DFT results

Q: What does r²SCAN give for MgTi₂Sn [P4/mmm]?
A: The reflectance (450 nm) is 46 %, the reflectance (550 nm) is 49 %, the reflectance (633 nm) is 52 % and the reflectance (650 nm) is 52 %.